{"formula": "SnZnLi2Te4", "sg": "I-42m, no. 121", "xc": "r2SCAN+D3(BJ)-ATM", "formation energy from the elements [eV/atom]": -0.65}
{"formula": "ZrAuAsO5", "sg": "C2/c, no. 15", "xc": "rev-vdW-DF2", "remark": "doubtful: it includes the strain energy of another functional's geometry", "formation energy from the elements [eV/atom]": -1.79}
{"formula": "Au3AgY2Mg2", "sg": "I4mm, no. 107", "xc": "PET-OMAD-S (machine-learned potential)", "formation energy from the elements [eV/atom]": -0.63}
{"formula": "NiPtGe2Si2", "sg": "R-3m, no. 166", "xc": "DFT (LDA)", "remark": "doubtful: it includes the strain energy of another functional's geometry", "formation energy from the elements [eV/atom]": -0.35}
{"formula": "Ca2N2Se", "sg": "C2/c, no. 15", "xc": "OFR2", "remark": "doubtful: it includes the strain energy of another functional's geometry", "formation energy from the elements [eV/atom]": -1.17}
{"formula": "ordered Cs0.75Rb0.25I", "sg": "Cmmm, no. 65", "xc": "WC", "remark": "doubtful: it includes the strain energy of another functional's geometry", "formation energy from the elements [eV/atom]": -1.69}
{"formula": "WTiS2Te2", "sg": "P-6m2, no. 187", "xc": "optB88-vdW", "formation energy from the elements [eV/atom]": -0.70}
{"formula": "Al2ZnTi3", "sg": "Cmmm, no. 65", "xc": "hybrid DFT (HSE06)", "formation energy from the elements [eV/atom]": -0.35}
{"formula": "Au4LaCa", "sg": "Imm2, no. 44", "xc": "PET-OMat-S (machine-learned potential)", "formation energy from the elements [eV/atom]": -0.78}
{"formula": "Ta3Mn3Ir3Al2Tl", "sg": "Imm2", "xc": "SevenNet-0 (machine-learned potential)", "formation energy from the elements [eV/atom]": -0.39}
{"formula": "Ga2Al2PAs3", "sg": "Cm", "xc": "DFT (r2SCAN)", "formation energy from the elements [eV/atom]": -0.56}
{"formula": "InB4P4Sb", "sg": "I-4, no. 82", "xc": "DFT (PBEsol)", "formation energy from the elements [eV/atom]": -0.08}
{"formula": "ordered AgZn0.5Cd0.5", "sg": "I-4m2, no. 119", "xc": "hybrid DFT (HSE06)", "remark": "doubtful: it includes the strain energy of another functional's geometry", "formation energy from the elements [eV/atom]": -0.05}
{"formula": "CaPbS2", "sg": "R-3m, no. 166", "xc": "DFT (PBEsol)", "formation energy from the elements [eV/atom]": -1.37}
{"formula": "SrYInSnO6", "sg": "R3", "xc": "MACE-MPA-0 (machine-learned potential)", "formation energy from the elements [eV/atom]": -2.47}
{"formula": "TiZr2Al", "sg": "P4/mmm, no. 123", "xc": "WC", "formation energy from the elements [eV/atom]": -0.20}
{"formula": "ordered In0.25Al0.75P0.75As0.25", "sg": "P3m1, no. 156", "xc": "BEEF-vdW", "formation energy from the elements [eV/atom]": -0.47}
{"formula": "HfBaAs2", "sg": "P63/mmc, no. 194", "xc": "WC", "formation energy from the elements [eV/atom]": -1.08}
{"formula": "chalcopyrite NaPN2", "xc": "PET-OMat-S (machine-learned potential)", "formation energy from the elements [eV/atom]": -0.71}
{"formula": "PdSr3Ba2", "sg": "Immm, no. 71", "xc": "hybrid DFT (HSE06)", "formation energy from the elements [eV/atom]": -0.26}
{"formula": "Ti2SeO", "sg": "P-62m, no. 189", "xc": "BEEF-vdW", "formation energy from the elements [eV/atom]": -1.34}
{"formula": "NbWTa2P4", "sg": "P-6m2, no. 187", "xc": "SevenNet-l3i5 (machine-learned potential)", "formation energy from the elements [eV/atom]": -0.90}
{"formula": "Mg5STe4", "sg": "I-4m2", "xc": "DFT (PBEsol)", "formation energy from the elements [eV/atom]": -0.92}
{"formula": "Hf2Ti2CN", "sg": "Pm", "xc": "OFR2", "remark": "doubtful: it includes the strain energy of another functional's geometry", "formation energy from the elements [eV/atom]": -1.07}